First-principles data

Crystal  Symmetry  experiment  Method  Result
V7Be  Pm-3  -  DFT (PBE)  volume per atom 13 Å^3/atom
PbWO4  I41/amd  PbWO4 (scheelite, I41/a): band gap 3.9 eV  hybrid DFT (HSE06)  theoretical band gap 4.8 eV
CsGdZnTe3  Cmcm  -  DFT (r2SCAN)  net magnetization 0.0 μ_B/atom
Mn2TaMoO6  R3  -  hybrid DFT (HSE06)  volume per atom 12 Å^3/atom
MnRhIr  P4/mmm  -  DFT (r2SCAN)  heat of formation -0.3 eV atom⁻¹
RbNa2AuS2  C2/c  -  hybrid DFT (HSE06)  heat of formation -1.0 eV atom⁻¹
Zr5Os3  P63/mcm  -  DFT (r2SCAN)  net magnetization 0.0 μ_B/atom
Mn2(SO4)3  R3  -  r2SCAN+rVV10  largest local moment 4.23 Bohr magnetons; μ0M 0.11 T; energy advantage of parallel spin alignment over the best alternative arrangement -13 meV per magnetic atom
Cs2TlAsCl6  Fm-3m  -  r2SCAN+rVV10  net magnetization 0.0 μ_B/atom
SiCH5Br  Cmc21  -  r2SCAN+D4  heat of formation -0.3 eV atom⁻¹
CuNCl  C2/m  -  r2SCAN+D3  net magnetization 0.0 μ_B/atom
HgPo  Fm-3m  density 11.1 g/cm³ (halite type)  r2SCAN+rVV10  mass density 11.41 g/cm^3; energy above the lowest-energy combination of other phases 56 meV atom⁻¹; atomization energy per atom 1.58 eV atom⁻¹; N(EF) 0.60 per eV per atom